DFT results

DFT-PBEsol run on cubic Rb3As in Fm-3m, no. 225 finished: density ρ = 3.721 g cm⁻³, mean nearest-neighbour distance = 3.635 Å, unit-cell edge length a = 8.394 Å, mean bond length between the Rb site and its 8 nearest neighbours = 3.635 Å